With r²SCAN's bands and phonons, by Fröhlich's formula, we obtain for defect chalcopyrite ZnGa$_{2}$Te$_{4}$ a Fröhlich coupling α of the more strongly coupled carrier, with r2SCAN's phonons of 0.4.

With r²SCAN's bands and phonons, by Fröhlich's formula, we obtain for Mg$_{3}$HgTe$_{4}$ (space group P-43m) a Fröhlich coupling α of the more strongly coupled carrier, with r2SCAN's phonons of 1.6.